Compound & Space group & Case & Functional & Remark & Result \\
\hline
SiBr$_{3}$Cl* → SiBr$_{2}$Cl* + Br* on the Si-terminated tetragonal WSi$_{2}$(112) surface & - & - & r2SCAN+rVV10//rev-vdW-DF2 & not checked against measurements & ΔE$_{rxn}$ (species adsorbed separately) -1.78 eV \\
Ti(N(CH3)2)4 adsorbed on Si/Ti-terminated C54-TiSi2(131) (axes a < b < c) & - & - & RPBE//rev-vdW-DF2 & the same calculation in rev-vdW-DF2 missed its lab check; some starts fell apart, so it may be short-lived & binding energy to the surface (negative if bound) 0.13 eV; E$_{f}$ (vs. Ti(s), CH$_{4}$(g), NH$_{3}$(g), H$_{2}$(g)) 7.86 eV \\
gaseous GeH(CF3)⁻ & - & doublet, anion of: hydrido(trifluoromethyl)germanium & ωB97X-D3(BJ) & - & zero-point energy 0.509 eV; minimum harmonic frequency ω$_{min}$ 156 cm^-1; highest harmonic vibrational frequency 1835 cm^-1 \\
pristine (100) surface of TiN & - & reaction [C4H9S]* + TiCl4 → Cl* + [C4H9S]TiCl3* at a full inhibitor layer of butanethiol (bound by BuSH → C4H9S* + ½ H2; 5.6 per nm²), 1.78 nm² surface unit cell & optB88-vdW//r2SCAN+rVV10 & not checked against measurements; in the adsorbed product the ligand only bridges to the surface; other bonds change too; the reference layer relaxed to a lower form & reaction energy before product desorption, relative to the separated reactants 1.31 eV \\
F on O's site in amorphous In-Ga oxide (In:Ga = 1:2) & - & at an O site originally bonded to Ga at 1.88 Å, Ga at 1.91 Å, Ga at 1.95 Å & HSE06 (relaxed in HSE06) & a learned potential made the glass; not checked against measurements; one site in one model & O vacancy filling energy relative to ½F$_{2}$ (q = 0 empty, q = +1 filled, E$_{F}$ at the CBM, negative if exothermic) -4.59 eV; O vacancy filling energy relative to ½F$_{2}$ (q = +2 empty, q = +1 filled, E$_{F}$ at the CBM, negative if exothermic) -4.81 eV \\
rutile TiO2 & P42/mnm & Er on Ti's site, with the pure elements as reservoirs & rev-vdW-DF2 with HSE06 band edges & the guest's 4f shell is frozen; not checked against measurements & ΔH$_{f}$ (E$_{F}$ = E$_{VBM}$ + E$_{g}$/2) 0.84 eV; lowest-formation-energy charge state at midgap -1 e \\
amorphous indium gallium zinc oxide with an atomic ratio of In:Ga:Zn = 1:3:2 & - & In atom (neighbours O at 2.12, 2.12, 2.15, 2.18 and 2.20 Å; nearest metal Ga at 2.97 Å; 3.4 Å from the defect) at an O vacancy holding two H (charge +1; as two H on metals; the missing O was bonded to 1 In, 1 Ga and 2 Zn; nearest metals Ga at 1.7 Å, Zn at 1.9 Å, Zn at 2.3 Å, In at 2.8 Å and Zn at 3.5 Å) & LAK on r2SCAN geometries & a learned potential made the glass; the isotropic part lacks core polarization; this form is never the stable one in HSE06 & A$_{iso}$(¹¹⁵In) -16.6 MHz; ¹¹⁵In HFCC (smallest-magnitude principal component) -11.9 MHz; A$_{mid}$(¹¹⁵In) (hyperfine principal value of intermediate magnitude) -18.3 MHz; principal value of A(¹¹⁵In) with the largest magnitude -19.7 MHz \\
Ir2Al9 & P21/c & r2SCAN structure, axes a < b < c & LAK & - & resistivity-mean free path product ρλ in the constant-λ approximation (from the orientationally averaged conductivity) 29.9 ×10⁻¹⁶ Ω m² \\
CH$_{2}$ adsorbed on the α-cristobalite SiO$_{2}$ (101) surface (4.9 single silanols nm⁻²) & - & associative (non-dissociative) adsorption at 0.61 nm⁻² & r2SCAN+rVV10 & this method missed its lab check; at best metastable, as a reacted form is lower in r2SCAN+rVV10 & ΔE$_{ads}$ (negative means binding) -0.53 eV \\
monoclinic HfO2 & P21/c & Ru on Hf's site, charge +1, spin 3/2, about C1 symmetry, nucleus: O with 1 Ru at 1.93 Å and 2 Hf at 2.11 Å, 1.93 Å from the atom with the most spin & r2SCAN on HSE06 geometries & - & nuclear quadrupole coupling constant of ¹⁷O -4.65 MHz; site spin magnetisation (Voronoi-cell integration) 0.104 electrons \\
the gas-phase dissociation CoCl(tmeda) → CoCl + tmeda & - & tmeda: tetramethylethylenediamine & r2SCAN-D4//ωB97X-D3(BJ) & not checked against measurements; the double hybrid and the other functionals disagree & bond strength (BDE, 0 K) 2.34 eV \\
substrate-free ZrO$_{2}$ film with a thickness of 5 cation layers, cut parallel to the (111) plane of the polar Pca21 crystal & - & 4 adsorbed H$_{2}$O per face in a 46 Å² cell, negative face given 1 H⁺ taken from the positive face, polar direction c & r2SCAN on r2SCAN+rVV10 geometries & not checked against measurements & specific surface energy (mean of both faces, relative to the crystal and free H2O at 0 K) -0.34 J m⁻²; E$_{rel}$ w.r.t. monoclinic P21/c bulk and H$_{2}$O(g) at 0 K -46.6 meV per cation; E$_{rel}$ of the parent crystal (reference: bulk monoclinic P21/c) 50.0 meV per cation; H$_{2}$O adsorption energy per cell relative to the bare film (negative = favorable) -9.634 eV \\
GaN & - & tin–vacancy complex (Sn$_\text{Ga}$–V$_\text{Ga}$), charge -1, spin 1/2, about C1 symmetry, nucleus: Sn with 4 N at 1.96 to 2.11 Å, part of the defect, 4.63 Å from the atom with the most spin & DD-PBE0 on HSE06 geometries & the isotropic part lacks core polarization & isotropic ¹¹⁹Sn hyperfine coupling constant A$_{iso}$ 8.55 MHz; axial hyperfine parameter b(¹¹⁹Sn) in A∥ = a + 2b -0.44 MHz \\
the reaction cyclo[C(CH2CH2)CHCHCHCHCH]* → cyclo[C(CHCH2)CHCHCHCHCH]* + H* on Ru(10-15) & - & - & r2SCAN+rVV10//rev-vdW-DF2 & the same calculation in rev-vdW-DF2 missed its lab check & forward activation barrier from the adsorbed reactant 0.39 eV \\
a-Ta$_{2}$O$_{5}$ (4.7 OH nm⁻²) with coadsorbed MoCl$_{4}$* + Cl* from MoCl$_{5}$ (one surface O abstracted by Mo in the relaxed structure) & - & reaction MoOCl4* + H2 → MoHCl4(OH)*, 1.27 nm² surface unit cell & r2SCAN+rVV10 & one patch of a glass that a learned potential made; the precursor's own reaction is doubtful; the reference surface relaxed to a lower form; the slab has a lower form & partial charge of the reacting O atom at the transition state from Bader analysis -0.88 e; partial charge of the reacting Mo atom at the transition state from Bader analysis 2.16 e \\
Ta2AlC & P63/mmc & H migration by the interstitial mechanism, at the highest saddle for diffusion in three dimensions, H next to 1 C & r2SCAN & - & shortest H-C interatomic distance 1.16 Å; H offset from the nearest ideal C position 1.08 Å; H jump distance 4.23 Å \\
copper–germanium neutral-atom pair in isolation & - & lowest electronic state obtained, classical binary collision, repulsive part of the potential only, energy in the centre-of-mass frame & scalar-relativistic ωB97M-V & not checked against measurements & cross section for momentum transfer at an energy of 100 eV 3.57 Å²; cross section for momentum transfer at an energy of 300 eV 2.30 Å²; cross section for momentum transfer at an energy of 1000 eV 1.25 Å²; cross section for momentum transfer at an energy of 3000 eV 0.631 Å² \\
structural model 2 of SiO$_{2}$ on (001)-oriented Si & - & Si atom (bonded to 1 H at 1.46 Å and 3 O at 1.61 to 1.62 Å; 2.6 Å into the amorphous SiO2 from the interface) in a stack & HSE06 ΔSCF & atoms' shifts narrowly missed their lab check; one small model of the interface; the frozen core made Si's shifts 12% too large in test molecules; includes this model's interface dipole & E$_{B}$ − ⟨E$_{B}$⟩ for Si 2p (average taken inside the Si layer) 3.06 eV \\
hexagonal La$_{2}$O$_{3}$ & - & zirconium dopant on a lanthanum site (Zr$_\text{La}$), spin-polarized, total moment 0 μB at charge state +1 and 1 μB at charge state 0, not the lowest-energy structure but a metastable one at charge state +1 & HSE06 + one-dimensional multiphonon theory & from an extrapolated curve; near or past the s-wave limit, so it only shows fast capture; such values missed their lab check badly, and real capture can be far faster & electron capture cross section by direct multiphonon emission at 300 K for the defect in charge state +1 3.3e-14 cm²; electron capture cross section by direct multiphonon emission at 150 K for the defect in charge state +1 3e-14 cm²; electron capture cross section by direct multiphonon emission at 450 K for the defect in charge state +1 3.4e-14 cm²; C$_{n}$ (300 K, direct multiphonon capture, defect charge q = +1 before capture) 3.8e-07 cm³/s; activation energy of the electron capture cross-section near 300 K, charge state +1 0.00 eV \\
amorphous In-Zn-O with In:Zn = 1:3 & - & Zn atom (bonded to 4 O; 3.05 Å from the defect) at interstitial H (charge -1; as H on metal; nearest metals Zn at 1.7 Å, Zn at 1.8 Å, Zn at 2.5 Å, Zn at 2.6 Å and Zn at 3.0 Å) & r2SCAN & such values missed their lab check; a learned potential made the glass; usually not the lowest form at this charge; includes a lasting rearrangement of the glass & nuclear quadrupole coupling constant C_Q of ⁶⁷Zn 26.9 MHz; EFG asymmetry parameter η 0.26 \\
gaseous butylamine (BuNH2) & - & N atom (bonded to 2 H and C), free molecule & PBEsol ΔSCF on r2SCAN+rVV10 geometries & - & vacuum-referenced N 1s core-level binding energy calibrated against one experimental peak 404.80 eV; shift in N 1s core ionisation energy relative to nitrogen attached to 3 H in NH$_{3}$ gas -0.72 eV \\
surface reaction CH$_{3}$NCH(ads) + O(ads) → CH$_{3}$NC(ads) + OH(ads) on Mo(111) & - & - & harmonic transition-state theory on rev-vdW-DF2 & this method missed its lab check on barriers & log10(k$_{f}$/s⁻¹) at 200 °C, per site at unit coverages 5.3; log10(k$_{f}$/s⁻¹) at 300 °C, per site at unit coverages 6.6; log10(k$_{f}$/s⁻¹) at 400 °C, per site at unit coverages 7.5; lg(k$_{rev}$/s⁻¹) at 300 °C, site-normalised, unit coverages 8.5 \\
Cu adatom on free-standing 1L 1H-MoSe$_{2}$ with a V_Mo + 3V_Se defect complex of adjacent sites, cut from the upper face & - & as adsorbed, bottom-side approach & r2SCAN+rVV10 & this method missed its lab check & z − z$_{mid}$, with z$_{mid}$ the mid-plane of the sheet -0.37 Å \\
aqueous [Al(NO2)(H2O)5]²⁺ & - & octahedral, singlet, ligand bound by 1 O; ligand, in any protonation state: nitrite & ωB97M-V/SMD//B3LYP-D4 with no outer waters & - & Wiberg bond index (WBI) for Al–O(ligand) 0.43; WBI_min(Al–OH2) 0.36; greatest Al–O$_{w}$ Wiberg index among the water ligands 0.37 \\